Mn2CoGa (P4mm), on the lattice of Mn2CoAl by r2SCAN meta-GGA (remark: without LO-TO splitting) → highest-frequency Γ mode without LO–TO splitting 282 cm-1
AsIn7N2P4 (No. 160) by PET-OMat-S (machine-learned potential) (remark: without LO-TO splitting) → highest-frequency Γ mode without LO–TO splitting 488 cm-1
potassium lithium telluride (KLiTe) (No. 194) by rev-vdW-DF2 (remark: without LO-TO splitting) → highest-frequency Γ mode without LO–TO splitting 341 cm-1
W2C (I4/mcm) by r2SCAN meta-GGA (remark: without LO-TO splitting) → highest-frequency Γ mode without LO–TO splitting 644 cm-1
BrCdLiS (No. 156) by PET-OMat-S (machine-learned potential) (remark: without LO-TO splitting) → highest-frequency Γ mode without LO–TO splitting 347 cm-1
Ca3SeTe2 (No. 71) by PET-MAD-S 1.6 (machine-learned potential) (remark: without LO-TO splitting) → highest-frequency Γ mode without LO–TO splitting 193 cm-1
AuBrO2Sr2 (No. 166) by DFT (PBEsol) (remark: without LO-TO splitting) → highest-frequency Γ mode without LO–TO splitting 596 cm-1
Fe2P-type GePd2, -1% (0001) biaxial strain by PET-OMat-S (machine-learned potential) (remark: without LO-TO splitting) → highest-frequency Γ mode without LO–TO splitting 230 cm-1
Ta2GeB (P63/mmc) by PET-OMat-S (machine-learned potential) (remark: without LO-TO splitting) → highest-frequency Γ mode without LO–TO splitting 659 cm-1
cobalt hafnium silicide (Co2HfSi2) (No. 139), applied [100]–[001] shear of +2.4% by MACE-MPA-0 (machine-learned potential) (remark: without LO-TO splitting) → highest-frequency Γ mode without LO–TO splitting 484 cm-1
SrZn4 (I4/mmm) by DFT (PBEsol) (remark: without LO-TO splitting) → highest-frequency Γ mode without LO–TO splitting 223 cm-1
tin selenide (SnSe) (No. 156), +2.4% (0001) biaxial strain by DFT-LDA (remark: doubtful: it relaxed to a cell whose proportions differ from the given one's by over 8%; without LO-TO splitting) → highest-frequency Γ mode without LO–TO splitting 142 cm-1